Calculated properties

transition-state theory on RPBE//r²SCAN+rVV10 run on (2×1)-reconstructed Si(100) surface with each dimer atom capped by a single F, etch step (*Si)2(*SiF)SiF + HF(g) → (*Si)2SiF2 + *SiHF (HF breaking the Si-Si dimer bond; doped with As; As in place of a subsurface Si, two bonds from the site), lateral cell size: 1.18 nm² (remark: r2SCAN+rVV10 missed its lab check on barriers; a state is metallic, and so sensitive to the k-mesh; for very heavy doping, and the dopant's effect is uncertain by about 0.1 eV) finished: log10 of the rate of crossing the barrier in s⁻¹ (from the gas at 1 Torr, per free site, 25 °C) = -22.3, log10 of the rate of crossing the barrier in s⁻¹ (from the gas at 1 Torr, per free site, 250 °C) = -11.4, log10 of the rate of crossing the barrier in s⁻¹ (from the gas at 1 Torr, per free site, 600 °C) = -5.4
r²SCAN-D4//ωB97X-D3(BJ) run on splitting of a free CaF2 molecule into neutral CaF and F fragments (remark: not checked against measurements) finished: bond dissociation energy at 0 K = 6.01 eV
HSE06 on r²SCAN geometries run on amorphous mixed oxide of indium, gallium and zinc in the atomic proportions 5:1:6, O atom (bonded to 1 In and 3 Zn at 1.96 to 2.34 Å), defect-free, melt-quenched sample 3 (remark: such values missed their lab check; a learned potential made the glass) finished: quadrupole coupling C_Q of ¹⁷O = -1.99 MHz
RPBE run on adsorbed Br atom on the bare (0001) surface of ruthenium, adsorbate density 0.99 nm^-2 (remark: the same calculation in r2SCAN+rVV10 missed its lab check) finished: adsorption energy (negative if bound) = -3.19 eV, adsorption energy (against half a free Br2 molecule) = -2.07 eV
r²SCAN+rVV10 run on polar orthorhombic (Pca21) HfO2 with Ca on 3.12% of the cation sites and compensating vacancies on 1.56% of the O sites, clamped to the polar phase's (111) plane at 0% biaxial strain, in its own lowest orientation, one quasi-random Hf31CaO63 cell (remark: not checked against measurements) finished: energy relative to the polar Pca21 film = 0.0 meV per formula unit
harmonic transition-state theory on RPBE//rev-vdW-DF2 run on elementary step SiH2OC(CH3)(CHC(CH3)(O))* → SiHOC(CH3)(CHC(CH3)(O))* + H* over the Ir(211) slab (remark: the saddle is mainly another motion than the bond's breaking) finished: log10 of the backward rate constant in s⁻¹ (300 °C, per site at unit coverages) = 0.6
PBE0-D3(BJ)/SMD//B3LYP-D4 with 12 explicit outer waters run on aqueous complexation reaction [Hg(H2O)6]2+ + C2H3N3 = [Hg(C2H3N3)(H2O)5]2+ + H2O, ligand, in any protonation state: 1,2,4-triazole (remark: the same calculation in ωB97M-V/SMD missed its lab check; the method's mean absolute error on like measurements is 2.2 log units) finished: log10 of the binding constant at 25 °C = 5.4
LAK on r²SCAN geometries run on amorphous In-Ga-Zn oxide (In:Ga:Zn = 1:1:2), In atom (with a share of the trapped electrons; neighbours O at 2.16, 2.18, 2.19 and 2.38 Å; nearest metal In at 2.86 Å; 2.07 Å from the defect) at an O vacancy holding one H (charge -1; as H on metal; the missing O was bonded to 1 In, 1 Ga and 2 Zn; nearest metals In at 1.7 Å, In at 2.1 Å, Zn at 2.2 Å, Ga at 2.7 Å and Zn at 3.2 Å) (remark: such values missed their lab check, which had only other elements; a learned potential made the glass; metals trap two of the electrons, and in HSE06 such forms are almost never as stable as charge +1; includes a lasting rearrangement of the glass) finished: quadrupole coupling C_Q of ¹¹⁵In = -269 MHz, field-gradient asymmetry η = 0.68
HSE06 (partly with r²SCAN force constants) + T-matrix run on 4H-SiC, point defect Fe_C, 4H, C(k) site, q = +2, 2 unpaired electrons, off-center Fe (remark: not checked against measurements; the defect's scattering is probably a little low; a weak resonance can come from the cell's size; leaves out scattering by the defect's spin or reorientation; from a small supercell, whose images affect the defect strongly) finished: resonant phonon-scattering frequency = 3.7 THz
LAK ΔSCF on r²SCAN geometries run on non-crystalline In-Zn oxide of metal composition In:Zn = 1:3, O atom (of a hydroxyl; neighbours Zn at 1.97 Å (which has 5 O), In at 2.10 Å (6 O); H at 1.011 Å; 1.01 Å from the defect) at interstitial H (charge +1; as a hydroxyl; nearest metals Zn at 2.3 Å, In at 2.5 Å, Zn at 2.7 Å, Zn at 2.7 Å and Zn at 2.8 Å) (remark: a learned potential made the glass; includes a lasting rearrangement of the glass; without the cell's charged background, about 0.2 eV higher per unit of positive charge) finished: core-level O 1s binding-energy shift (relative to its element's mean in the defect-free film) = 0.91 eV
r²SCAN+rVV10 run on borophosphosilicate glass (Si28B6P4O75, B:P:Si = 3:2:14), reaction Si-O + H2O → Si-OH + H-O of one molecule with one Si-O bond, product structure from scission of a representative 1.62 Å bond in a 143° Si–O–Si bridge, target Si originally bound to 4 O, departing O to 2 Si (remark: the glass is a bond-switching model) finished: Bader charge of the attacked Si = 3.26 e, Bader charge of the leaving O = -1.47 e, Bader charge of the molecule's O = -1.47 e, Bader charge of the transferred H = 0.66 e
r²SCAN+rVV10 run on a free-standing (111) film of 5 cation layers cut from monoclinic (P21/c) Hf0.5Zr0.5O2, Hf and Zr in alternate planes, with 6 H2O taken up on each face per 49 Å² cell (remark: not checked against measurements; some molecules are loosely bound and turn easily; sensitive to the arrangement of H; the k-mesh can miss a band edge) finished: electron affinity (from the bulk band edge, face with the higher vacuum level) = 1.87 eV, electron affinity (from the bulk band edge, face with the lower vacuum level) = 1.83 eV
r²SCAN+rVV10 run on a free-standing (01-12) film of 8 cation layers cut from α (corundum, R-3c) Al2O3, indexed on a 4.8 × 4.8 × 13.0 Å cell, with 1 × (O replaced by 2 F) on each face per 24 Å² cell (remark: not checked against measurements; the k-mesh can miss a band edge) finished: electron affinity (from the bulk band edge, mean of both faces) = 2.74 eV
PBEsol on r²SCAN+rVV10 geometries run on short-circuited Ir(001)/KNbO3(001)/Ir(001) capacitor with a tetragonal P4mm film, 17 cation planes thick, ending in NbO2, fcc Ir strained to fit the film, abrupt single-domain model (remark: not checked against measurements; sensitive to the k-mesh; carriers spilled into the film in r2SCAN+rVV10, so barriers and fields reflect a pinned band edge, not the interface) finished: out-of-plane electric field in the film (negative if it opposes the polarization) = -2.0 MV/cm
LAK on r²SCAN geometries run on a-InGaZnO4 model prepared by cooling at 270 K/ps, Zn atom (bonded to 4 O; 2.91 Å from the defect) at an O vacancy holding one H (charge +1; as H on metal; the missing O was bonded to 1 Ga and 3 Zn; nearest metals Ga at 1.8 Å, Zn at 2.1 Å, Zn at 2.3 Å, Zn at 2.8 Å and Zn at 2.9 Å) (remark: such values missed their lab check; a learned potential made the glass) finished: quadrupole coupling C_Q of ⁶⁷Zn = -22.2 MHz
PBE0-D3(BJ)//ωB97X-D3(BJ) run on gas-phase protolysis Ni(acac)2 + N2H4 → Ni(NH2NH)(acac) + Hacac, Hacac: acetylacetone (enol), acac: acetylacetonate (remark: the same calculation in ωB97M-V missed its lab check on activation energies; a ground state's spin is unsure; spin-contaminated) finished: transition-state enthalpy at 298 K (relative to the separated reactants, singlet path, step 1 of 2) = 58.7 kJ/mol
RPBE//r²SCAN+rVV10 run on clean Si(001)-(2×1) with a subsurface Ga atom under the reaction site, reaction SiH2Cl2(g) → SiHCl2* + H* (dissociative adsorption) at the two atoms of one dimer (bare Si and bare Si), 2.36 nm² simulation cell (remark: r2SCAN+rVV10 missed its lab check on barriers) finished: activation barrier (from the adsorbed state) = 0.20 eV, transition-state energy (relative to the separated reactants) = 0.39 eV, reverse barrier = 1.95 eV, overall barrier (largest rise from any state to a later one) = 0.39 eV
r²SCAN-D4/SMD//B3LYP-D4 with no outer waters and a literature proton hydration energy run on aqueous half-reaction [SnF2(OH)2(H2O)2] + 2 e⁻ ⇌ [SnF2(OH)2]²⁻ + 2 H2O (remark: the same calculation in ωB97M-V/SMD missed its lab check; the method's mean absolute error on like measurements is 0.26 V) finished: standard reduction potential vs SHE = -0.52 V
HSE06 on r²SCAN geometries run on amorphous mixed oxide of indium, gallium and zinc in the atomic proportions 4:1:1, In atom (bonded to 5 O; to 6 O without the defect; 2.15 Å from the defect) at an O vacancy (charge 0; the missing O was bonded to 3 In and 1 Zn; nearest metals Zn at 1.9 Å, In at 2.0 Å, In at 2.1 Å, In at 2.3 Å and In at 3.7 Å) (remark: such values missed their lab check, which had only other elements; a learned potential made the glass; it may ionize in a larger cell) finished: quadrupole coupling C_Q of ¹¹⁵In = 169 MHz
r2SCAN meta-GGA run on amorphous mixed oxide of indium, gallium and zinc in the atomic proportions 2:2:1, O atom (bonded to 3 In and 1 Zn; 2.70 Å from the defect) at interstitial H (charge -1; as a hydroxyl; nearest metals In at 2.5 Å, In at 2.7 Å, Ga at 2.8 Å, In at 2.8 Å and In at 2.9 Å) (remark: not checked against measurements; a learned potential made the glass; metals trap two of the electrons, and in HSE06 such forms are almost never as stable as charge +1; without the cell's charged background, about 0.2 eV higher per unit of positive charge; with the core hole its sign may differ) finished: initial-state O 1s binding-energy shift (relative to its element's mean in the defect-free film) = -0.03 eV, initial-state O 1s binding-energy shift (relative to the same atom without the defect) = -0.49 eV
r²SCAN with HSE06 band edges run on monoclinic ZrO2 (P21/c), point defect Cl_i (remark: a lower state may be missing; an unsure finite-size correction; the host's gap may be too narrow) finished: transition level above valence band (+3/+1) = 1.36 eV, transition level below conduction band (+3/+1) = 3.85 eV
HSE06-D3(BJ)//r²SCAN+rVV10 run on amorphous SiO2 with 4.1 OH per 100 Å² of surface, AlCl3 adsorbed on a full inhibitor layer of (dimethylamino)trimethylsilane (bound by SiMe3(NMe2) + H* → SiC3H9* + C2H7N; 2.8 per nm²), less one molecule per cell,, 1.45 nm² periodic slab model (remark: not checked against measurements; one patch of a glass that a learned potential made; the slab has a lower form) finished: molecular adsorption energy (negative if bound) = -1.53 eV
HISS run on interstitial H near the SiO2/Si(111) interface, 2.5 Å from interface 2 into the Si, q = +1: bonded to 2 Si, q = -1: bonded to 1 Si (remark: one site in one model; the same calculation in HSE06 missed its lab check) finished: transition level above valence band of Si (+1/-1) = 1.05 eV
transition-state theory on optB88-vdW//r²SCAN+rVV10 (no better than guessing on published processes) run on bare Mo(110) versus amorphous SiO2 with 4.1 OH per nm², initial uptake of bis(tert-butylimido)bis(dimethylamido)molybdenum after the inhibitor pyridine (100 Pa; a layer with a one-molecule gap in each cell wherever it stays), precursor at 10 Pa (remark: r2SCAN+rVV10 missed its lab check on sticking probabilities; first steps on ideal surfaces, not a film's selectivity; one patch of a glass that a learned potential made; the limits are for a further step that takes 1 s or no time; the slab has a lower form; this approach missed its lab check on selectivity; uptake on Mo(110) is rough; uptake on SiO2 may be too high) finished: lower limit of log10 of the uptake rate on Mo(110) over that on SiO2 (150 °C) = -24.7, lower limit of log10 of the uptake rate on Mo(110) over that on SiO2 (250 °C) = -22.0, lower limit of log10 of the uptake rate on Mo(110) over that on SiO2 (350 °C) = -21.3, upper limit of log10 of the uptake rate on Mo(110) over that on SiO2 (150 °C) = -23.4, upper limit of log10 of the uptake rate on Mo(110) over that on SiO2 (250 °C) = -20.8, upper limit of log10 of the uptake rate on Mo(110) over that on SiO2 (350 °C) = -19.1